Computed values

gas-phase dissociative electron attachment e⁻ + MoCpBr2 → MoBr2 + Cp⁻ by CCSD(T)//ωB97X-D3(BJ) (remark: not checked against measurements) -> 0 K thermochemical threshold energy 2.21 eV
gas-phase dissociative ionization e⁻ + CrCp(CO)2(NO) → CrCp(CO)2⁺ + NO + 2 e⁻ by PBE0-D3(BJ)//ωB97X-D3(BJ) (remark: not checked against measurements; the double hybrid and the other functionals disagree) -> 0 K thermochemical threshold energy 8.98 eV